First-principles data

Crystal	Case	Method	Remark	Gallium-71 quadrupolar coupling C_Q [MHz]	EFG asymmetry parameter η
a-InGaZnO4 obtained at a quenching rate of 270 K ps⁻¹	Ga atom (neighbours O at 1.87, 1.87 and 1.87 Å; H at 1.53 Å; nearest metal Zn at 3.02 Å; 1.53 Å from the defect) at an O vacancy holding one H (charge +1; as H on metal; the missing O was bonded to 1 In and 3 Zn; nearest metals Zn at 1.9 Å, Zn at 2.3 Å, In at 2.6 Å, Zn at 2.9 Å and Ga at 3.2 Å)	r²SCAN	such values missed their lab check; a learned potential made the glass; includes a lasting rearrangement of the glass	-29.2	0.16